DFT-HSE06 predicts that Al2BP2As in I-4m2 (+1% uniaxial strain along [100]) has a theoretical Eg^dir of 1.563 eV.
HSE12s+SOC gives ScZn3InO6 in R3m a theoretical Eg^dir of 3.436 eV.
DFT-r2SCAN predicts that ordered Ca0.25Sr0.75S in Cmmm, no. 65 has a theoretical Eg^dir of 2.880 eV.
DFT-HSE06 gives AgAuS2 in C2/m a theoretical Eg^dir of 1.609 eV.
r²SCAN0 gives CaO6Sc2Zr in R3, no. 146 a theoretical Eg^dir of 7.340 eV.
DFT (LDA) predicts that MoO8V2 in Cmm2, no. 35 has a theoretical Eg^dir of 1.310 eV.
DFT-HSE06 gives AgBrCl3Ga in P1, no. 1 (uniaxially strained by +2% along [100]) a theoretical Eg^dir of 4.748 eV.
DFT-PBEsol predicts that CdPb4S3Se2 in R3m, no. 160 has a theoretical Eg^dir of 0.347 eV.
TM predicts that HfO4Sn in Cmmm, no. 65 (P = 5 GPa) has a theoretical Eg^dir of 2.664 eV.
In experiments on SiC (3C, F-43m) at ambient pressure, the smallest direct gap is 6.0 eV (298 K). GW (G₀W₀@HSE06) gives SiC in Imm2 (at 10 GPa) a theoretical Eg^dir of 2.657 eV.
DFT-r2SCAN gives TiPtSi in F-43m (+0.5% biaxial strain in the (001) plane) a theoretical Eg^dir of 2.046 eV.
DD-RSH-CAM gives O3RbTa in R-3, no. 148 (in the KTaO3 lattice) a theoretical Eg^dir of 7.967 eV.
AK13 gives AlPSi in R3m, no. 160 ((11-20) biaxial strain, ε∥ = +2.25%, ε⊥ = 0) a theoretical Eg^dir of 2.729 eV.
vdW-DF-C09 gives HfS4Sn in P3m1, no. 156 (biaxial ε∥ = +0.75%, (0001) plane) a theoretical Eg^dir of 1.574 eV.
DFT-PBEsol gives Ca6O8Sn in Fm-3m, no. 225 (P = 1.5 GPa) a theoretical Eg^dir of 3.298 eV.
DFT-HSE06 predicts that smithsonite (ZnCO3) in R-3c (at 3 GPa) has a theoretical Eg^dir of 6.871 eV.